Simulation summary

1. Be₄TeSe₃ (space group Amm2, orthorhombic): PET-MAD-S 1.6 (machine-learned potential) energy of mixing from BeSe and BeTe in the P42/mnm structure 30.54 meV/atom